Simulation summary

Within r2SCAN+D3(BJ)-ATM, K2SrZn2S4 (C2/m) is found to have a formation energy of -1.51 eV/atom.
Within r2SCAN, the (11-20) surface of Cs5CuSb2 (R-3m, No. 166) (6.3 Å thick) is found to have an electron affinity of 1.08 eV.
Within LDA, a neutral nitrogen monovacancy (site 3 of 4) in KCN4HO5 (Cc, No. 9) (24-atom cell, chemical potentials of the pure elements) (remark: doubtful: it includes the strain energy of another functional's geometry) is found to have a formation energy of 2.57 eV.
A neutral In-on-S antisite (site 4 of 4) in Nb6InS8 (P3) (30-atom cell) was studied in HSE06, where its density of states within about 0.4 eV of the Fermi level equals 0.228 states/eV per atom.
Ca3MnGa3Ge2 (P-62m, No. 189) was studied in MACE-MPA-0 (machine-learned potential), where its volume equals 21.3 Å³/atom.
Within PET-MAD-S 1.6 (machine-learned potential), AgCu2Al4 (I4mm, No. 107) is found to have a volume of 14.6 Å³/atom.
Within HSE06, a gold dopant on a vanadium site in scheelite-type LuVO4 (I4_1/a, No. 88) (x_Au = 12.5%) (remark: doubtful: the cell's symmetry or starting geometry may have kept it from a lower structure) is found to have a lattice constant a of 5.011 Å, a lattice constant c of 11.03 Å, a mean distance from the doped site to its 4 nearest neighbours of 1.919 Å and a change in volume per atom of 1.482 %.
Within PBEsol, a bismuth dopant on a tin site in Cs2SnCl2At2 (I4/mmm, No. 139) (1/5 substitution) is found to have a calculated widest gap near the Fermi level of 1.173 eV and a calculated gap between filled and empty levels of 0.000 eV.
The (100) surface of Mn2CoAl2B2 (Cmmm) (5.7 Å film) was studied in r2SCAN (remark: doubtful: the cells may differ in a second way, such as a distortion that only some of them made, so their differences needn't come from the stated change), where its work function equals 4.21 eV.
Within LDA, the (010) surface of Hg3SSe2 (Cc) (19.3 Å film) is found to have an electron affinity of 5.36 eV.
Within PBEsol, a neutral zirconium monovacancy (4-fold site) in Zr6SnBi2 (P31m, No. 157) (27-atom cell, chemical potentials of the pure elements) is found to have a formation energy of 0.74 eV.
The (100) surface of LaAu2Ag2 (I4/mmm, No. 139) (6.0 Å thick) was studied in HSE06 (remark: doubtful: it includes the strain energy of another functional's geometry), where its surface energy equals 0.97 J/m2.
Within PBEsol, a tungsten dopant on a cadmium site in CdP2 (Pna2_1, No. 33) (1/8 substitution) is found to have a substitution energy of 2.61 eV.
Within r2SCAN, a fluorine dopant on a nitrogen site (site 2 of 2) in Hf4ZnN3 (P6_3/mmc, No. 194) (1/18 substitution) is found to have a lattice constant a of 3.217 Å, a lattice constant c of 24.33 Å, a mean distance from the doped site to its 6 nearest neighbours of 2.438 Å and a change in volume per atom of 0.779 %.
Within PBEsol, Bi4S3O3 (Cc) (remark: doubtful: the cell and its end members may not have kept one structure) is found to have an energy of mixing from Bi2O3 and Bi2S3 in the P31c structure of 45.64 meV/atom.
Mg2Pt6B (Fm-3m, No. 225) was studied in PBEsol, where its formation energy equals -0.66 eV/atom.